First-principles data

Task: estimate the PET-OMat-S (machine-learned potential) result for the (101) facet of tetragonal Au2SiTe4 (I-42m) (5.2-Å-thick slab).
Answer: specific surface energy 0.15 J/m2

Task: estimate the HSE12 result for the (101) facet of tetragonal Sc5RhGa4 (P4/mmm) (12.9-Å-thick slab) (remark: doubtful: it includes the strain energy of another functional's geometry).
Answer: specific surface energy 1.50 J/m2

Task: estimate the vdW-DF-cx result for the (10-11) facet of rhombohedral Ag2Cu3 (R-3m) (7.0-Å-thick slab) (remark: doubtful: it includes the strain energy of another functional's geometry).
Answer: specific surface energy 1.63 J/m2

Task: estimate the GAM result for the (100) surface of LaPtAuAl2 (P4/nmm) (4.4 Å film) (remark: doubtful: it includes the strain energy of another functional's geometry).
Answer: specific surface energy 1.16 J/m2